Er2Ni2In in Cmmm
functional: r2SCAN meta-GGA
mass per unit volume: 9.62 g/cm^3
decomposition energy ΔE_d (compound minus competing phases): -36 meV/atom
density of states at the Fermi energy: 0.49 per eV per atom

NiIrSb6(010) surface in C2/m, spin polarization neglected
functional: r2SCAN+rVV10
work function Φ: 4.76 eV

Mo3Zn2C in P4_132
functional: r2SCAN meta-GGA
net magnetic moment μ: 0.00 Bohr magnetons per atom

Sr2Ni9Sn in Cmmm
functional: r2SCAN meta-GGA
V/N: 15.0 Å3/atom

C6O3N6 in P2_1
functional: the study of doping limits (r2SCAN+rVV10, against HSE06's band edges)
depth of the n-type pinning level below the bottom of the conduction band: 2.91 eV

RbCu2TaSe4 in Ama2
functional: r2SCAN meta-GGA
bulk modulus B: 22 GPa

Bi7RhBr8 in P2_1/c, S_i defect
functional: the study of a defect (r2SCAN+rVV10, against HSE06's band edges)
ΔH_f of the defect at E_F = E_VBM + E_g/2 in its most favorable growth limit: 1.09 eV
midgap interstitial formation energy E_form relative to the elemental phase: 0.21 eV

TaFeAs in Pnma
functional: r2SCAN meta-GGA
bulk modulus B: 158 GPa

Pb2TiO4 in Pmn21, no spin
functional: r2SCANh
formation enthalpy: -2.07 eV per atom

Zr7N8 in P-1
functional: r2SCAN meta-GGA
crystal elongation from the Wulff construction: 1.01
flatness of the equilibrium crystal shape: 1.04
Wulff area fraction of the main facet family: 30.4 %
weighted surface energy of the Wulff shape: 1.47 J/m²
E_f of a 5 nm nanoparticle: -1.716 eV per atom
Wulff shape sphericity Ψ: 0.83

Ru7IrO16(114) surface in Immm
functional: r2SCAN meta-GGA
work function Φ: 5.32 eV

La2Si3O9 in P6_3/m
functional: PBE0
V/N: 14.8 Å3/atom

Cu2GeO3 in Cc, V on Ge's site
functional: the study of a defect (r2SCAN, against HSE06's band edges)
ΔH_f of the defect at E_F = E_VBM + E_g/2 in its most favorable growth limit: -0.28 eV
mid-gap defect formation energy minimised over sites and allowed chemical potentials: -0.28 eV

Ca3FeRhO6(21-31) surface in R-3c
functional: r2SCAN meta-GGA
remark: perhaps lowered by a distortion
surface energy per unit area: 1.27 J/m²

Ag2HgSnSeS3 in Cm
functional: r2SCAN meta-GGA
mass per unit volume: 5.79 g/cm^3
decomposition energy ΔE_d (compound minus competing phases): 7 meV/atom
atomisation energy per atom: 2.89 eV per atom

chalcopyrite silver aluminium selenide in I-42d
functional: the study of doping limits (r2SCAN+rVV10, against HSE06's band edges)
depth of the n-type pinning level below the bottom of the conduction band: 0.92 eV
Fermi-level limit for hole doping, measured upward from the top of the valence band: -0.12 eV

Ca2CrWO6 in P21/c
functional: r2SCAN+U
mass per unit volume: 6.02 g/cm^3
decomposition energy ΔE_d (compound minus competing phases): 24 meV/atom

Ca2Ir in Fm-3m, neutral V_Ir defect
functional: r2SCAN meta-GGA
change in net magnetic moment per vacancy: 0.00 μB

LaCuOTe in P4/nmm
functional: HSE06 hybrid DFT
formation enthalpy: -2.08 eV per atom

BiCdO2Cl in P21/m
functional: r2SCAN+rVV10
mass per unit volume: 6.97 g/cm^3
decomposition energy ΔE_d (compound minus competing phases): -7 meV/atom
atomisation energy per atom: 3.61 eV per atom

Na2In2SiS6(111) surface in Cc
functional: r2SCAN meta-GGA
surface energy per unit area: 0.41 J/m²

ZnGaPS in R3m
functional: HSE06 with spin-orbit coupling where it matters, averaged at 300 K, over all directions
average effective mass of holes with the HSE06 hybrid functional: 0.53 m_0

HgGa2Se3 in P2_1/m
functional: r2SCAN+D4
computed band gap E_g: 1.34 eV

ScZr2Sb(101) surface in I-4
functional: r2SCAN meta-GGA
surface energy per unit area: 1.38 J/m²